DFT results

Crystal, Symmetry, System, Functional, Work function [eV]
scandium zinc nitride (Sc₂ZnN), "Cmcm, no. 63", "(001) surface plane, 8.8 Å film", r²SCAN, 3.47
Ba₂Pt₃ intermetallic, "Cmce, no. 64", "(110) surface plane, 7.3 Å film", BEEF-vdW, 3.18
Nb₈In intermetallic, "I4/mmm, no. 139", "(110) surface plane, 13.9 Å film", optB88-vdW, 4.81
Li2NiO3, C2/m, "(010) surface, 4.2 Å film", GGA-PBEsol, 5.38
W2RuNi, -, "(100) film, about 8 Å thick ({110} on the underlying tetragonal axes), with Co for the outermost Ni", HISS, 4.70
WPt₄Cu₃ intermetallic, "I4/mmm, no. 139", "(100) surface plane, 5.8 Å film", BEEF-vdW, 5.33
SrCa₂Au intermetallic, "P4mm, no. 99", "(110) surface plane, 8.0 Å film", GGA-PBEsol, 2.74
nickel aluminum germanide (NiAlGe), "F-43m, no. 216", "(110) surface plane, 5.9 Å film", GGA-PBEsol, 4.66
sodium lithium chromium oxide (NaLi₂CrO₄), "I-42m, no. 121", "(100) surface plane, 7.5 Å film", r²SCAN, 4.66
YRhBi₂ intermetallic, "P4/nmm, no. 129", "(100) surface plane, 9.0 Å film", r²SCAN, 3.87
TiBi₄ intermetallic, "C2/c, no. 15", "(001) surface plane, 4.5 Å film", r²SCAN, 3.95
Ta2Al3, -, "(100) film, about 9 Å thick, with Ru for the outermost Al", SOGGA, 4.17
Sn2MnTe4, C2/m, "(100) surface, 6.8 Å film", GGA-PBEsol, 4.22
Rh₂Ga₅ intermetallic, "C2/c, no. 15", "(001) surface plane, 7.1 Å film", HSE06, 4.33
Mg₅PdAg₄ intermetallic, -, "slab model of the (101) surface, about 13 Å thick ({510} on the underlying cubic axes), with Cu for the outermost Ag", r²SCAN, 3.73
Zr₅Zn intermetallic, "P4/mmm, no. 123", "(110) surface plane, 8.9 Å film", SG4, 3.91